First-principles data

When MgCdSi2As4 [I-4] is calculated with DFT (LDA), the bulk modulus is 70 GPa.